DFT results

Crystal, Space group, Case, Theory, Remark, Enthalpy of formation [eV per atom]
cubic Sr7Ca, "Fm-3m, no. 225", -, PBE, -, 0.01
Pb3S2Se, P-3m1, -, MACE-MPA-0 (machine-learned potential), -, -0.55
MgMn6SnGe5, P-6m2, -, r2SCAN, -, -0.10
cubic In4AsP3, "P-43m, no. 215", -, PBE, -, -0.24
rhombohedral PbCdSSe, "R3m, no. 160", -, PET-MAD-S 1.6 (machine-learned potential), -, -0.66
orthorhombic Pt10AuAlP2, "Pmmm, no. 47", -, PBE, -, -0.39
Ca2Cu, Pnma, -, PBEsol, -, -0.09
orthorhombic Al2InAs3, "Cmc21, no. 36", -, PET-OMat-S (machine-learned potential), -, -0.39
monoclinic diantimony trisulfide, "C2/m, no. 12", "2D sheet, 1 layer", r2SCAN, doubtful: it includes the strain energy of another functional's geometry, -0.26
trigonal Ti3Mo3C4Si2, "P3m1, no. 156", -, PET-OMAD-S (machine-learned potential), -, -0.56
tetragonal CoCuAl2, "P4/mmm, no. 123", -, PBE, -, -0.41
rhombohedral Mg12As6BiP, "R-3m, no. 166", -, PBE, doubtful: it includes the strain energy of another functional's geometry, -0.37
Ca2PbSnO6, C2/m, -, SevenNet-0+D3(BJ) (machine-learned potential), -, -2.10
orthorhombic BeZn2S2Te, "Imm2, no. 44", -, PBE+D3(BJ), doubtful: it includes the strain energy of another functional's geometry, -0.66
rhombohedral ScSbSeTe2, "R3m, no. 160", "2D sheet, 1 layer", PBE, doubtful: it includes the strain energy of another functional's geometry, -0.73
triclinic Cd3Br4Cl2, "P-1, no. 2", -, PBEsol+D3, doubtful: it includes the strain energy of another functional's geometry, -1.11